Task: estimate the r²SCAN result for amorphous Ca<sub>0.65</sub>Zr<sub>0.21</sub>Mg<sub>0.09</sub>Pd<sub>0.05</sub> (remark: a learned potential made the glass).
Answer: dens. 2.479 g/cm³, mean coordination 12.1, mean bond distance 3.650 Å and E<sub>form</sub> 0.0581 eV atom⁻¹

Task: estimate the r²SCAN+rVV10 result for amorphous Zr<sub>0.5</sub>Bi<sub>0.41</sub>Te<sub>0.09</sub>O<sub>1.79</sub> (remark: a learned potential made the glass).
Answer: dens. 6.764 g/cm³, elastic modulus 75.3 GPa, average cation CN 5.74, mean bond distance 2.186 Å and E<sub>form</sub> -2.54 eV atom⁻¹

Q: What does r²SCAN give for amorphous Ta<sub>0.5</sub>B<sub>0.37</sub>Mo<sub>0.13</sub> (remark: a learned potential made the glass)?
A: The dens. is 13.19 g/cm³, the mean coordination is 11.5, the mean bond distance is 2.679 Å and the E<sub>form</sub> is -0.249 eV atom⁻¹.

Task: estimate the r²SCAN result for amorphous Ni50B26Mo24 (remark: a learned potential made the glass).
Answer: dens. 8.668 g/cm³, mean coordination 11.8, mean bond distance 2.455 Å and E<sub>form</sub> -0.0709 eV atom⁻¹

Q: What does r²SCAN give for amorphous Co<sub>0.63</sub>Ti<sub>0.14</sub>Ta<sub>0.12</sub>Fe<sub>0.11</sub> (remark: a learned potential made the glass)?
A: The dens. is 9.531 g/cm³, the mean bond distance is 2.620 Å and the E<sub>form</sub> is -0.0169 eV atom⁻¹.

Task: estimate the r²SCAN+rVV10 result for amorphous Hf53Al25Lu22 oxide (remark: a learned potential made the glass).
Answer: dens. 8.165 g/cm³, elastic modulus 131 GPa, average cation CN 5.89, mean bond distance 2.084 Å and E<sub>form</sub> -3.62 eV atom⁻¹

Task: estimate the r²SCAN+rVV10 result for amorphous Hf95Si5 oxide (remark: a learned potential made the glass).
Answer: dens. 9.012 g/cm³, elastic modulus 130 GPa, average cation CN 6.21, mean bond distance 2.085 Å and E<sub>form</sub> -3.67 eV atom⁻¹

Q: What does r²SCAN+rVV10 give for amorphous Zn<sub>0.72</sub>W<sub>0.15</sub>Si<sub>0.13</sub>O<sub>1.43</sub> (remark: a learned potential made the glass)?
A: The dens. is 5.664 g/cm³, the elastic modulus is 81.1 GPa, the average cation CN is 4.43, the mean bond distance is 1.921 Å and the E<sub>form</sub> is -1.98 eV atom⁻¹.